Relaxed structures from a DFT study of atomic H adsorbed on Si-terminated NiSi2(111) precovered with 8.7 Cl per nm²

They can include metastable forms and reference structures, such as a clean host or a free molecule. Learned potentials proposed many of the starting structures, and made any amorphous part.

A slab (Cl10HNi36Si72), relaxed in rev-vdW-DF2 with the first 54 atoms held:
119
Lattice="11.5344 0 0 -5.7672 9.9891 0 0 0 27.5" pbc="T T F"
Si 0 2.22 6
Si 3.845 2.22 6
Si 7.69 2.22 6
Si -1.922 5.55 6
Si 1.922 5.55 6
Si 5.767 5.55 6
Si -3.845 8.879 6
Si 0 8.879 6
Si 3.845 8.879 6
Ni 1.922 1.11 6.785
Ni 5.767 1.11 6.785
Ni 9.612 1.11 6.785
Ni 0 4.44 6.785
Ni 3.845 4.44 6.785
Ni 7.69 4.44 6.785
Ni -1.922 7.769 6.785
Ni 1.922 7.769 6.785
Ni 5.767 7.769 6.785
Si 0 0 7.57
Si 3.845 0 7.57
Si 7.69 0 7.57
Si -1.922 3.33 7.57
Si 1.922 3.33 7.57
Si 5.767 3.33 7.57
Si -3.845 6.659 7.57
Si 0 6.659 7.57
Si 3.845 6.659 7.57
Si 1.922 1.11 9.139
Si 5.767 1.11 9.139
Si 9.612 1.11 9.139
Si 0 4.44 9.139
Si 3.845 4.44 9.139
Si 7.69 4.44 9.139
Si -1.922 7.769 9.139
Si 1.922 7.769 9.139
Si 5.767 7.769 9.139
Ni 0 0 9.924
Ni 3.845 0 9.924
Ni 7.69 0 9.924
Ni -1.922 3.33 9.924
Ni 1.922 3.33 9.924
Ni 5.767 3.33 9.924
Ni -3.845 6.659 9.924
Ni 0 6.659 9.924
Ni 3.845 6.659 9.924
Si 0 2.22 10.709
Si 3.845 2.22 10.709
Si 7.69 2.22 10.709
Si -1.922 5.55 10.709
Si 1.922 5.55 10.709
Si 5.767 5.55 10.709
Si -3.845 8.879 10.709
Si 0 8.879 10.709
Si 3.845 8.879 10.709
Si -1.889 3.304 12.324
Si 1.95 3.306 12.289
Si 5.798 3.306 12.286
Si -3.814 6.646 12.291
Si 3.869 6.641 12.294
Si 0.024 6.658 12.294
Si -5.734 9.955 12.296
Si -1.897 9.972 12.269
Si 1.945 9.965 12.293
Ni 3.879 2.196 13.003
Ni 1.948 5.534 13.024
Ni 5.795 5.533 13.029
Ni 3.872 8.849 13.03
Ni -3.796 8.857 13.043
Ni 0.012 8.878 13.045
Ni 0.06 2.166 13.065
Ni 7.697 2.181 13.053
Ni -1.893 5.564 13.057
Si 9.636 1.075 13.821
Si 0.031 4.413 13.779
Si 3.873 4.406 13.809
Si 7.716 4.415 13.781
Si 1.928 7.763 13.821
Si 5.812 7.761 13.815
Si 1.993 1.067 13.892
Si 5.775 1.086 13.923
Si -1.886 7.772 13.932
Si 3.885 2.207 15.377
Si 0.056 2.139 15.535
Si 7.703 2.145 15.525
Si -1.869 5.492 15.52
Si 1.977 5.52 15.463
Si 5.805 5.502 15.47
Si -3.779 8.843 15.477
Si 3.875 8.816 15.5
Si 0 8.881 15.48
Ni 0.055 4.364 16.008
Ni 7.739 4.369 16.012
Ni 9.644 1.043 16.064
Ni 3.889 4.404 16.06
Ni 1.936 7.745 16.062
Ni 5.808 7.723 16.052
Ni 2.001 1.083 16.181
Ni 5.743 1.102 16.247
Ni -1.874 7.668 16.221
Si -1.877 3.264 16.909
Si 1.952 3.358 16.935
Si 0.135 6.513 16.939
Si 7.656 6.532 16.922
Si 5.823 3.362 16.97
Si 3.879 6.621 16.959
Si 1.968 9.939 16.994
Si 5.781 9.927 16.955
H 2.746 0.909 17.648
Si 4.313 0.626 17.936
Cl -1.806 8.558 18.34
Cl -1.863 3.296 18.979
Cl 1.894 3.352 19.006
Cl 6.024 3.623 19.01
Cl 0.271 6.312 19.002
Cl 7.567 6.476 18.996
Cl 3.885 6.67 19.029
Cl -5.66 9.94 19.029
Cl 1.999 9.913 19.074
Cl 4.311 1.135 19.946

A slab (Cl10HNi36Si72), relaxed in rev-vdW-DF2 with the first 54 atoms held:
119
Lattice="11.5344 0 0 -5.7672 9.9891 0 0 0 27.5" pbc="T T F"
Si 0 2.22 6
Si 3.845 2.22 6
Si 7.69 2.22 6
Si -1.922 5.55 6
Si 1.922 5.55 6
Si 5.767 5.55 6
Si -3.845 8.879 6
Si 0 8.879 6
Si 3.845 8.879 6
Ni 1.922 1.11 6.785
Ni 5.767 1.11 6.785
Ni 9.612 1.11 6.785
Ni 0 4.44 6.785
Ni 3.845 4.44 6.785
Ni 7.69 4.44 6.785
Ni -1.922 7.769 6.785
Ni 1.922 7.769 6.785
Ni 5.767 7.769 6.785
Si 0 0 7.57
Si 3.845 0 7.57
Si 7.69 0 7.57
Si -1.922 3.33 7.57
Si 1.922 3.33 7.57
Si 5.767 3.33 7.57
Si -3.845 6.659 7.57
Si 0 6.659 7.57
Si 3.845 6.659 7.57
Si 1.922 1.11 9.139
Si 5.767 1.11 9.139
Si 9.612 1.11 9.139
Si 0 4.44 9.139
Si 3.845 4.44 9.139
Si 7.69 4.44 9.139
Si -1.922 7.769 9.139
Si 1.922 7.769 9.139
Si 5.767 7.769 9.139
Ni 0 0 9.924
Ni 3.845 0 9.924
Ni 7.69 0 9.924
Ni -1.922 3.33 9.924
Ni 1.922 3.33 9.924
Ni 5.767 3.33 9.924
Ni -3.845 6.659 9.924
Ni 0 6.659 9.924
Ni 3.845 6.659 9.924
Si 0 2.22 10.709
Si 3.845 2.22 10.709
Si 7.69 2.22 10.709
Si -1.922 5.55 10.709
Si 1.922 5.55 10.709
Si 5.767 5.55 10.709
Si -3.845 8.879 10.709
Si 0 8.879 10.709
Si 3.845 8.879 10.709
Si -1.879 3.309 12.286
Si 1.963 3.315 12.277
Si 5.801 3.317 12.293
Si -3.812 6.638 12.313
Si 0.04 6.632 12.296
Si 3.867 6.665 12.31
Si -5.74 9.98 12.288
Si -1.894 9.967 12.286
Si 1.952 9.976 12.293
Ni 0.053 2.207 13.03
Ni 3.886 2.194 12.992
Ni 7.739 2.2 13.032
Ni 1.958 5.518 13.049
Ni 5.78 5.534 13.044
Ni -3.821 8.874 13.038
Ni 0.037 8.853 13.03
Ni -1.862 5.514 13.058
Ni 3.869 8.904 13.072
Si 5.806 1.093 13.815
Si 7.713 4.42 13.804
Si 1.956 7.736 13.822
Si -1.897 7.756 13.789
Si 5.787 7.763 13.822
Si 1.964 1.104 13.885
Si 9.677 1.133 13.908
Si 0.053 4.404 13.925
Si 3.865 4.402 13.894
Si 0.112 2.222 15.432
Si 3.92 2.166 15.359
Si 7.705 2.205 15.449
Si -1.927 5.54 15.498
Si 1.948 5.473 15.511
Si 5.75 5.52 15.524
Si -3.82 8.883 15.502
Si 0.022 8.854 15.478
Si 3.866 8.896 15.549
Ni 7.677 4.416 16.044
Ni -1.918 7.757 16.023
Ni 5.809 1.079 16.076
Ni 1.957 7.734 16.06
Ni 5.776 7.763 16.065
Ni 2.029 1.116 16.176
Ni 9.673 1.148 16.204
Ni 3.86 4.327 16.183
Ni -0.072 4.429 16.215
Si 7.69 6.65 16.925
Si -0.009 6.722 16.927
Si 5.812 3.279 16.999
Si 3.861 6.601 16.972
Si -1.854 9.939 16.996
Si -5.676 9.97 17.001
Si 1.929 9.951 16.965
Si 9.487 3.399 17.071
H 9.79 1.74 17.616
Si 2.604 2.921 17.6
Cl 0.788 3.861 18.255
Cl 6.164 3.367 19.033
Cl 3.84 6.622 19.044
Cl 7.64 6.722 18.99
Cl 0.028 6.831 18.996
Cl -1.771 9.582 19.03
Cl 2.007 9.95 19.035
Cl -2.152 3.737 19.135
Cl -5.687 9.952 19.078
Cl 3.154 2.598 19.58

A slab (Cl10HNi36Si72), relaxed in rev-vdW-DF2 with the first 54 atoms held:
119
Lattice="11.5344 0 0 -5.7672 9.9891 0 0 0 27.5" pbc="T T F"
Si 0 2.22 6
Si 3.845 2.22 6
Si 7.69 2.22 6
Si -1.922 5.55 6
Si 1.922 5.55 6
Si 5.767 5.55 6
Si -3.845 8.879 6
Si 0 8.879 6
Si 3.845 8.879 6
Ni 1.922 1.11 6.785
Ni 5.767 1.11 6.785
Ni 9.612 1.11 6.785
Ni 0 4.44 6.785
Ni 3.845 4.44 6.785
Ni 7.69 4.44 6.785
Ni -1.922 7.769 6.785
Ni 1.922 7.769 6.785
Ni 5.767 7.769 6.785
Si 0 0 7.57
Si 3.845 0 7.57
Si 7.69 0 7.57
Si -1.922 3.33 7.57
Si 1.922 3.33 7.57
Si 5.767 3.33 7.57
Si -3.845 6.659 7.57
Si 0 6.659 7.57
Si 3.845 6.659 7.57
Si 1.922 1.11 9.139
Si 5.767 1.11 9.139
Si 9.612 1.11 9.139
Si 0 4.44 9.139
Si 3.845 4.44 9.139
Si 7.69 4.44 9.139
Si -1.922 7.769 9.139
Si 1.922 7.769 9.139
Si 5.767 7.769 9.139
Ni 0 0 9.924
Ni 3.845 0 9.924
Ni 7.69 0 9.924
Ni -1.922 3.33 9.924
Ni 1.922 3.33 9.924
Ni 5.767 3.33 9.924
Ni -3.845 6.659 9.924
Ni 0 6.659 9.924
Ni 3.845 6.659 9.924
Si 0 2.22 10.709
Si 3.845 2.22 10.709
Si 7.69 2.22 10.709
Si -1.922 5.55 10.709
Si 1.922 5.55 10.709
Si 5.767 5.55 10.709
Si -3.845 8.879 10.709
Si 0 8.879 10.709
Si 3.845 8.879 10.709
Si -1.898 3.317 12.312
Si 1.955 3.318 12.296
Si 5.784 3.306 12.297
Si -3.809 6.64 12.277
Si 3.874 6.642 12.292
Si 0.038 6.657 12.293
Si -5.733 9.98 12.286
Si -1.897 9.975 12.277
Si 1.957 9.966 12.309
Ni 0.048 2.206 13.039
Ni 3.866 2.189 13.043
Ni 1.962 5.539 13.034
Ni 5.797 5.534 13.029
Ni -1.877 5.554 13.031
Ni -3.818 8.852 12.99
Ni 0.016 8.877 13.047
Ni 7.69 2.197 13.066
Ni 3.902 8.845 13.073
Si 9.651 1.099 13.78
Si 0.04 4.43 13.828
Si 3.877 4.405 13.82
Si 7.729 4.442 13.811
Si 1.932 7.762 13.815
Si 1.96 1.072 13.886
Si 5.774 1.088 13.931
Si 5.83 7.741 13.884
Si -1.895 7.77 13.898
Si -3.803 8.84 15.336
Si 5.821 5.538 15.446
Si 0.093 2.21 15.506
Si 3.88 2.155 15.492
Si 7.769 2.252 15.533
Si 1.98 5.533 15.507
Si -1.829 5.575 15.469
Si 0.009 8.888 15.505
Si 3.929 8.854 15.524
Ni 9.693 1.114 16.007
Ni 1.966 7.759 16.047
Ni 0.072 4.433 16.078
Ni 3.898 4.403 16.056
Ni 7.773 4.501 16.055
Ni 1.975 1.011 16.174
Ni 5.889 1.154 16.212
Ni 5.851 7.745 16.198
Ni -1.936 7.79 16.205
Si -1.844 3.336 16.931
Si 5.867 3.442 16.936
Si 3.861 6.621 16.943
Si 2.075 9.96 16.908
Si 0.013 0.027 16.981
Si 1.987 3.285 16.989
Si 0.045 6.663 16.989
Si -3.65 6.548 17.188
H 6.507 7.477 17.603
Si -2.505 9.619 17.582
Cl 5.005 0.682 18.276
Cl 11.202 0.09 19.014
Cl -1.835 3.177 18.991
Cl 5.897 3.602 19.004
Cl 3.868 6.62 19.014
Cl 2.178 9.893 18.977
Cl 2.029 3.284 19.064
Cl 0.137 6.699 19.06
Cl -3.443 6.107 19.209
Cl -3.111 9.259 19.54

A slab (Cl10HNi36Si72), relaxed in rev-vdW-DF2 with the first 54 atoms held:
119
Lattice="11.5344 0 0 -5.7672 9.9891 0 0 0 27.5" pbc="T T F"
Si 0 2.22 6
Si 3.845 2.22 6
Si 7.69 2.22 6
Si -1.922 5.55 6
Si 1.922 5.55 6
Si 5.767 5.55 6
Si -3.845 8.879 6
Si 0 8.879 6
Si 3.845 8.879 6
Ni 1.922 1.11 6.785
Ni 5.767 1.11 6.785
Ni 9.612 1.11 6.785
Ni 0 4.44 6.785
Ni 3.845 4.44 6.785
Ni 7.69 4.44 6.785
Ni -1.922 7.769 6.785
Ni 1.922 7.769 6.785
Ni 5.767 7.769 6.785
Si 0 0 7.57
Si 3.845 0 7.57
Si 7.69 0 7.57
Si -1.922 3.33 7.57
Si 1.922 3.33 7.57
Si 5.767 3.33 7.57
Si -3.845 6.659 7.57
Si 0 6.659 7.57
Si 3.845 6.659 7.57
Si 1.922 1.11 9.139
Si 5.767 1.11 9.139
Si 9.612 1.11 9.139
Si 0 4.44 9.139
Si 3.845 4.44 9.139
Si 7.69 4.44 9.139
Si -1.922 7.769 9.139
Si 1.922 7.769 9.139
Si 5.767 7.769 9.139
Ni 0 0 9.924
Ni 3.845 0 9.924
Ni 7.69 0 9.924
Ni -1.922 3.33 9.924
Ni 1.922 3.33 9.924
Ni 5.767 3.33 9.924
Ni -3.845 6.659 9.924
Ni 0 6.659 9.924
Ni 3.845 6.659 9.924
Si 0 2.22 10.709
Si 3.845 2.22 10.709
Si 7.69 2.22 10.709
Si -1.922 5.55 10.709
Si 1.922 5.55 10.709
Si 5.767 5.55 10.709
Si -3.845 8.879 10.709
Si 0 8.879 10.709
Si 3.845 8.879 10.709
Si -1.881 3.3 12.304
Si 1.949 3.312 12.31
Si 5.786 3.309 12.292
Si -3.821 6.644 12.297
Si 0.027 6.654 12.294
Si 3.867 6.654 12.293
Si -5.744 9.964 12.291
Si -1.893 9.963 12.286
Si 1.948 9.98 12.275
Ni 3.875 2.176 13.04
Ni 7.712 2.209 12.997
Ni -1.895 5.54 13.037
Ni 5.787 5.54 13.039
Ni -3.815 8.859 13.024
Ni 0.043 8.871 13.036
Ni 3.858 8.872 13.035
Ni 0.044 2.17 13.081
Ni 1.949 5.56 13.059
Si 0.023 4.417 13.781
Si 3.873 4.405 13.785
Si 7.715 4.419 13.829
Si -1.879 7.771 13.841
Si 5.778 7.771 13.821
Si 1.97 1.062 13.905
Si 5.808 1.086 13.897
Si 9.62 1.088 13.887
Si 1.952 7.774 13.919
Si 7.713 2.217 15.373
Si -3.804 8.803 15.449
Si 3.922 2.14 15.476
Si -1.897 5.512 15.491
Si 1.956 5.476 15.518
Si 5.812 5.501 15.493
Si 0.089 8.865 15.466
Si 3.835 8.86 15.478
Si 0.015 2.123 15.552
Ni 0.024 4.354 16.012
Ni 3.889 4.351 16.015
Ni 7.725 4.4 16.091
Ni 5.797 7.741 16.058
Ni -1.873 7.764 16.09
Ni 1.984 1.017 16.201
Ni 5.849 1.09 16.201
Ni 9.565 1.09 16.172
Ni 1.964 7.636 16.2
Si 1.954 3.288 16.914
Si -0.04 6.533 16.928
Si 3.963 6.528 16.925
Si -1.901 3.312 16.978
Si 5.807 3.318 16.996
Si -3.807 6.625 16.972
Si 5.723 9.924 16.994
Si -1.742 9.878 17.155
H 2.516 0.675 17.614
Si 7.722 0.678 17.584
Cl 1.96 8.628 18.258
Cl 1.949 3.341 18.982
Cl -1.574 3.515 19.007
Cl 5.473 3.506 19.027
Cl -0.078 6.396 18.995
Cl 4.057 6.448 18.995
Cl -3.807 6.689 19.042
Cl 5.712 9.928 19.071
Cl -1.486 9.748 19.228
Cl 7.734 1.351 19.551

A slab (Cl10Ni36Si72), relaxed in rev-vdW-DF2 with the first 54 atoms held:
118
Lattice="11.5344 0 0 -5.7672 9.9891 0 0 0 27.5" pbc="T T F"
Si 0 2.22 6
Si 3.845 2.22 6
Si 7.69 2.22 6
Si -1.922 5.55 6
Si 1.922 5.55 6
Si 5.767 5.55 6
Si -3.845 8.879 6
Si 0 8.879 6
Si 3.845 8.879 6
Ni 1.922 1.11 6.785
Ni 5.767 1.11 6.785
Ni 9.612 1.11 6.785
Ni 0 4.44 6.785
Ni 3.845 4.44 6.785
Ni 7.69 4.44 6.785
Ni -1.922 7.769 6.785
Ni 1.922 7.769 6.785
Ni 5.767 7.769 6.785
Si 0 0 7.57
Si 3.845 0 7.57
Si 7.69 0 7.57
Si -1.922 3.33 7.57
Si 1.922 3.33 7.57
Si 5.767 3.33 7.57
Si -3.845 6.659 7.57
Si 0 6.659 7.57
Si 3.845 6.659 7.57
Si 1.922 1.11 9.139
Si 5.767 1.11 9.139
Si 9.612 1.11 9.139
Si 0 4.44 9.139
Si 3.845 4.44 9.139
Si 7.69 4.44 9.139
Si -1.922 7.769 9.139
Si 1.922 7.769 9.139
Si 5.767 7.769 9.139
Ni 0 0 9.924
Ni 3.845 0 9.924
Ni 7.69 0 9.924
Ni -1.922 3.33 9.924
Ni 1.922 3.33 9.924
Ni 5.767 3.33 9.924
Ni -3.845 6.659 9.924
Ni 0 6.659 9.924
Ni 3.845 6.659 9.924
Si 0 2.22 10.709
Si 3.845 2.22 10.709
Si 7.69 2.22 10.709
Si -1.922 5.55 10.709
Si 1.922 5.55 10.709
Si 5.767 5.55 10.709
Si -3.845 8.879 10.709
Si 0 8.879 10.709
Si 3.845 8.879 10.709
Si -1.9 3.312 12.315
Si 1.94 3.308 12.292
Si 5.794 3.308 12.292
Si 3.866 6.643 12.3
Si -3.819 6.654 12.297
Si 0.02 6.651 12.295
Si -5.742 9.963 12.302
Si -1.901 9.976 12.278
Si 1.943 9.962 12.3
Ni 0.032 2.183 13.044
Ni 3.868 2.206 12.989
Ni 7.703 2.183 13.044
Ni 1.944 5.535 13.032
Ni 5.793 5.536 13.032
Ni -3.806 8.87 13.04
Ni 0.008 8.868 13.035
Ni 3.869 8.851 13.036
Ni -1.899 5.56 13.06
Si 9.634 1.077 13.832
Si 0.027 4.412 13.788
Si 3.868 4.413 13.825
Si 7.708 4.412 13.786
Si 1.925 7.763 13.824
Si 5.81 7.764 13.822
Si 1.966 1.087 13.888
Si 5.772 1.085 13.887
Si -1.896 7.772 13.924
Si 3.882 2.21 15.361
Si 0.068 2.126 15.528
Si 7.698 2.126 15.527
Si -1.883 5.462 15.526
Si 1.971 5.488 15.488
Si 5.795 5.487 15.49
Si 3.884 8.812 15.524
Si -3.769 8.857 15.492
Si 0 8.857 15.486
Ni 0.049 4.345 16.018
Ni 7.72 4.345 16.016
Ni 9.651 1.033 16.078
Ni 3.883 4.383 16.088
Ni 1.946 7.724 16.059
Ni 5.821 7.724 16.058
Ni 2.038 1.084 16.175
Ni 5.731 1.084 16.174
Ni -1.879 7.632 16.201
Si 9.65 3.247 16.915
Si 0.117 6.517 16.93
Si 7.656 6.52 16.918
Si 1.964 3.302 16.997
Si 5.8 3.3 16.991
Si 3.881 6.608 16.963
Si -5.699 9.936 16.989
Si 1.927 9.934 16.991
Si 3.884 0.677 17.588
Cl -1.875 8.626 18.259
Cl -1.887 3.303 18.982
Cl 1.647 3.51 19.028
Cl 6.117 3.513 19.021
Cl 0.205 6.438 19
Cl 7.57 6.439 18.987
Cl 3.886 6.657 19.032
Cl -5.692 9.912 19.062
Cl 1.923 9.915 19.065
Cl 3.882 1.34 19.56
